{"compound": "the reaction Mo(OH)* → Mo* + OH* on Si-terminated tetragonal MoSi2(112)", "method": "harmonic transition-state theory on rev-vdW-DF2", "remark": "this method missed its lab check on barriers; the saddle is mainly another motion than the bond's breaking", "log10 of the forward rate constant in s⁻¹ (200 °C)": -1.1, "log10 of the forward rate constant in s⁻¹ (300 °C)": 1.2, "log10 of the forward rate constant in s⁻¹ (400 °C)": 2.9, "log10 of the backward rate constant in s⁻¹ (300 °C, per site at unit coverages)": 3.5}
{"compound": "α-quartz SiO2", "system": "V_Si–H_i pair, charge 0, spin 1/2, about C1 symmetry, nucleus: Si with 4 O at 1.59 to 1.71 Å, 2.46 Å from the atom with the most spin", "method": "HSE06", "remark": "the isotropic part lacks core polarization", "isotropic ²⁹Si hyperfine coupling a [MHz]": 9.56, "axial ²⁹Si hyperfine coupling b (A∥ = a + 2b) [MHz]": 0.62}
{"compound": "amorphous oxide of In and Zn in the atomic ratio 1:3", "system": "O atom (bonded to 1 In and 3 Zn; 2.74 Å from the defect) at interstitial H (charge +1; as a hydroxyl; nearest metals Zn at 2.5 Å, Zn at 2.5 Å, Zn at 2.6 Å, Zn at 2.6 Å and Zn at 2.6 Å)", "method": "r2SCAN", "remark": "not checked against measurements; a learned potential made the glass; includes a lasting rearrangement of the glass; without the cell's charged background, about 0.2 eV higher per unit of positive charge; with the core hole its sign may differ", "initial-state O 1s binding-energy shift (relative to its element's mean in the defect-free film) [eV]": 0.15, "initial-state O 1s binding-energy shift (relative to the same atom without the defect) [eV]": 0.19}
{"compound": "OH-functionalized amorphous InGaZnO4 (6.9 groups/nm²)", "system": "reaction O-H* + SnMe4 → O-SnMe3* + CH4 (first ligand exchange), 1.16 nm² surface cell", "method": "transition-state theory on HSE06-D3(BJ)//r2SCAN+rVV10", "remark": "r2SCAN+rVV10 missed its lab check on barriers; one patch of a glass that a learned potential made", "log10 of the rate constant of crossing the barrier in s⁻¹ (from the adsorbed state, 100 °C)": -2.8, "log10 of the rate constant of crossing the barrier in s⁻¹ (from the adsorbed state, 200 °C)": 0.4, "log10 of the rate constant of crossing the barrier in s⁻¹ (from the adsorbed state, 300 °C)": 2.5, "log10 of the rate constant of crossing the barrier in s⁻¹ (from the adsorbed state, 400 °C)": 4.0}
{"compound": "first transition state in the aqueous cleavage of the Si-Ge bond of SiH2(GeH3)-GeH3 (a cluster model of SiGe) by OH⁻ with N(CH3)4⁺", "system": "3 further explicit waters, etchant at 1 mol/L, its parts already together, associative path; at this point: Si-O forms", "method": "ωB97M-V/SMD//B3LYP-D4", "remark": "a structure keeps a stray imaginary mode; the vibrations don't confirm a saddle", "Si-Ge Wiberg bond order (bond to the leaving group)": 0.98, "intrinsic atomic orbital charge on the central Si [e]": 0.36, "intrinsic atomic orbital charge on the leaving Ge [e]": 0.21, "Si-O Wiberg bond order (forming bond)": 0.17}
{"compound": "the reaction CH3N(C)CH2CNCH2* → CH3N(C)CH2CNCH* + H* on Ni(111)", "method": "RPBE//rev-vdW-DF2", "remark": "not checked against measurements", "reaction energy (each species adsorbed separately) [eV]": -0.01}
{"compound": "surface step Ir(CH2CHCH2)(CO)3* + O* → Ir(CH2CCH2)(CO)3* + OH* on the (211) face of iridium", "method": "optB88-vdW//rev-vdW-DF2", "remark": "the same calculation in rev-vdW-DF2 missed its lab check; the barrier may be far too high, as the path may not begin at the reactant's lowest pose; probably too high; only an estimate, as no saddle converged", "activation barrier from the separately adsorbed reactants [eV]": 0.80}
{"compound": "amorphous In-Ga-Zn-O (In:Ga:Zn = 4:1:1)", "system": "O atom (bonded to 2 In and 1 Ga; 3.95 Å from the defect) at an O vacancy holding one H (charge -1; as H on metal; the missing O was bonded to 4 In; nearest metals In at 1.8 Å, In at 2.0 Å, In at 2.6 Å, In at 2.8 Å and In at 3.4 Å)", "method": "HSE06 on r2SCAN geometries", "remark": "such values missed their lab check; a learned potential made the glass; it may ionize in a larger cell; metals trap two of the electrons, and in HSE06 such forms are almost never as stable as charge +1", "quadrupole coupling C_Q of ¹⁷O [MHz]": -2.14}
{"compound": "180° wall between polar domains on the (10-10) plane of wurtzite Ga0.583Y0.417N", "system": "zigzag IDB*, single disorder realization, 216 sites", "method": "r2SCAN+rVV10", "mean bond length of Ga (inside a domain) [Å]": 1.988, "mean bond length of Y (inside a domain) [Å]": 2.271, "mean bond length of Ga (at the wall) [Å]": 1.981, "mean bond length of Y (at the wall) [Å]": 2.274}
{"compound": "*CCH2CH2CH(O)CHC → *CCH2CHCH(O)CHC + *H over Ru(0001)", "method": "RPBE//rev-vdW-DF2", "activation barrier from the adsorbed reactant [eV]": 1.15}
{"compound": "interstitial As at the Σ19 (331)[1-10] symmetric tilt grain boundary in diamond-cubic Si", "system": "most stable interstitial site, charge 0, one solute atom per 0.97 nm²", "method": "r2SCAN", "remark": "not checked against measurements", "segregation energy from an interstitial site in bulk Si (negative if bound) [eV]": -2.00}
{"compound": "lanthanum-doped wurtzite GaN (8.33% of cation sites)", "system": "(0001) growth plane, +1% biaxial strain, disorder represented by a single quasi-random Ga44La4N48 supercell", "method": "r2SCAN+rVV10", "remark": "not checked against measurements", "longitudinal sound speed along c at open circuit [km/s]": 7.39}